HSE06 on r2SCAN geometries gives an O atom (bonded to 1 Ga and 2 Zn; to 1 In, 1 Ga and 1 Zn without the defect; 3.16 Å from the defect) at an O vacancy holding one H (charge -1; as H on metal; the missing O was bonded to 2 In and 1 Ga; nearest metals Ga at 1.9 Å, In at 2.0 Å, In at 3.1 Å, Zn at 3.1 Å and In at 3.8 Å) in amorphous InGaZnO4 of low density (4.75 g/cm³) (remark: such values missed their lab check; a learned potential made the glass; it may ionize in a larger cell; metals trap two of the electrons, and in HSE06 such forms are almost never as stable as charge +1) a ¹⁷O quadrupole coupling constant (C_Q) of 4.21 MHz.